Computed values

1. YScZn₄ (space group No. 71): r2SCAN meta-GGA 450 nm reflectance 36 %, 550 nm reflectance 48 %, 633 nm reflectance 60 %, 650 nm reflectance 60 %
2. Sn₂Nb₂O₇ (space group No. 12): r2SCAN meta-GGA energy spacing of the two uppermost valence bands 1.36 eV
3. La₅Sn₃Cl (space group No. 193), 119Sn Mössbauer spectrum: r2SCAN meta-GGA Sn Mössbauer isomer shift with respect to CaSnO₃ or SnO₂ 1.87 mm/s, Sn quadrupole splitting -0.75 mm/s, electric field gradient Vzz at Sn 9.02 ×10²¹ V/m², quadrupole asymmetry parameter for tin 0.12
4. Ca₃CuGa₃ (space group No. 12): r2SCAN meta-GGA resistivity–mean free path product along the worst axis 32.3 ×10⁻¹⁶ Ω m²